rSCAN run on trigonal BeZnO₂ (11-20) surface (P3m1), 8.9 Å thick layer (remark: doubtful: it includes the strain energy of another functional's geometry) finished: surface energy = 0.70 J/m2
DFT-PBE run on Ir (110) surface, 5.5 Å thick layer finished: surface energy = 2.98 J/m2